Calculated properties

gas-phase ligand-exchange intermediate (reactants TaH2Cl3 + BH3, products TaH3Cl2 + BH2Cl), on the singlet surface, new bonds made with the old ones still present by ωB97X-D3(BJ) => entropy difference ΔS vs. free reactants (298 K, 1 bar) -159.1 J/(mol K), d(Ta–B) of the additional bond between the reactants 2.33 angstrom, order of the additional tantalum-boron bond between the two reacting species from Mayer analysis 0.39, d(Ta–H) of the additional bond between the reactants 2.02 angstrom, order of the additional tantalum-hydrogen bond between the two reacting species from Mayer analysis 0.31, total Hirshfeld charge of the reactant 1 fragment 0.06 e
gas-phase complex formed between InF3 and CH3CH(CH3)OH before protolysis releases HF and leaves In(CH3CH(CH3)O)F2, 2S+1 = 1 by ωB97X-D3(BJ) => entropy difference ΔS vs. free reactants (298 K, 1 bar) -155.9 J/(mol K), total Hirshfeld charge of the reactant 1 fragment -0.30 e